Q: What does dielectric-dependent PBE0 give for Si with an a-P0.9Er0.1O2.4 overlayer (remark: a learned potential made the glass; this method failed its lab check; 4f levels left out)?
A: The calculated insulator band gap is 9.125 eV.